First-principles data

Compound, Symmetry, System, Functional, V/N [Å^3/atom]
Co2Nb3NiSi3, "P3m1, #156", +2% [0001] uniaxial strain, GGA-PBEsol, 15.0